First-principles data

- orthorhombic Sc3Ru4Al (Pmmm): r2SCAN reflectance at a wavelength of 450 nm 43 %, reflectance at a wavelength of 550 nm 34 %, reflectance at a wavelength of 633 nm 42 %, reflectance at a wavelength of 650 nm 47 %